Compound	Case	Theory	Remark	Result
surface scission of the Al–N(CH3)3 bond, Al(N(CH3)3)* → Al* + N(CH3)3*, on RuAl(110) with mixed Al/Ru termination	-	rev-vdW-DF2	this method puts whole depositions too far uphill	reaction energy with each species adsorbed separately 0.15 eV
reaction SiH3CH3* → CH3* + SiH3* on Si-terminated C54-TiSi2(111) precovered with 4.4 CH3CH(CH3)O per nm²	simulation cell of 1.36 nm² in the surface plane	r2SCAN+rVV10//rev-vdW-DF2	not checked against measurements; the surface itself rearranges; the layer rearranges into a lower form than its reference; an adsorbed state may be short-lived; the layer rearranges into a higher form than its reference, and a lower one may exist; the layer has a lower arrangement that the search missed; the search may have missed a lower arrangement of the layer	reaction energy with each species adsorbed separately 0.82 eV
the reaction Ti(CH3CH(CH3)O)2* → Ti(CH3CH(CH3)O)(CH3C(CH3)O)* + H* on Si/Ti-terminated Ti5Si3(0001)	-	RPBE//rev-vdW-DF2	this method puts whole depositions too far uphill; the program warned about an electronic state	reaction energy with each species adsorbed separately -0.55 eV
reaction Al(N(CH3)2)2(acac)* → Al(N(CH3)2)(acac)* + N(CH3)2* on Al-terminated Ni2Al3(10-11)	acac: acetylacetonate	optB88-vdW//rev-vdW-DF2	this method puts whole depositions too far uphill	reaction energy with each species adsorbed separately -0.17 eV
clean m-HfO2(-111)	etch step *HfBr + HBr(g) → *HfBr-Br + H (on 1 O), where Br is shared with Hf (HBr splitting its H-Br bond; once the site has reacted with 1 HBr), lateral cell area of 1.31 nm²	HSE06-D3(BJ)//r2SCAN+rVV10	not checked against measurements; other bonds change too; the product isn't quite the equation's	ΔE from the separated reactants to the product -1.11 eV
SiH3Cl* → SiH3* + Cl* on Si-terminated NbSi2(10-12) with 13.7 Si/nm² preadsorbed	simulation cell of 1.53 nm² in the surface plane	RPBE//rev-vdW-DF2	not checked against measurements; the surface itself rearranges; the layer has a lower arrangement that the search missed	reaction energy with each species adsorbed separately -1.04 eV
adsorbed CCCC(C)O → adsorbed CCCCC + adsorbed O on η2-CuAl(001) with Al/Cu termination, lattice axes labelled so that b < c < a	-	rev-vdW-DF2	not checked against measurements; the surface itself rearranges	reaction energy with each species adsorbed separately -0.74 eV
Ti(C6H6)2(NH3)* dissociation into Ti(C6H6)2* and NH3* on the N/Ti-terminated TiN(100) surface	-	rev-vdW-DF2	this method puts whole depositions too far uphill	reaction energy with each species adsorbed separately -0.83 eV
amorphous SiO2 of low density	reaction Si-O + H2 → Si-H + H-O of one molecule with one Si-O bond, at one 1.61 Å bond picked as typical, with the attacked Si bonded to 4 O, and the leaving O to 2 Si at an angle of 125° to the bond	r2SCAN+rVV10	this method missed its lab check on reaction energies; the glass is a bond-switching model	ΔrE relative to the infinitely separated molecule and glass, negative if exoergic 1.75 eV
reaction HfCp2Cl* → HfCp2* + Cl* on Si-terminated HfSi(210) (axes b < c < a)	-	optB88-vdW//rev-vdW-DF2	this method puts whole depositions too far uphill	reaction energy with each species adsorbed separately 0.74 eV
dissociation of adsorbed AlH2(CH3) into adsorbed AlH2 and CH3 on the Al-terminated (110) surface of D0₂₃ ZrAl3	-	optB88-vdW//rev-vdW-DF2	this method puts whole depositions too far uphill	reaction energy with each species adsorbed separately 0.56 eV
hexagonal La2O3(0001) with no adsorbates	etch step *La + *OH + HF(g) → *La-F + H2O(g) (HF turning OH into H2O; once the site has reacted with 1 HF), periodic slab with a lateral area of 1.20 nm²	r2SCAN+rVV10	not checked against measurements	E(separated products) − E(separated reactants) -0.74 eV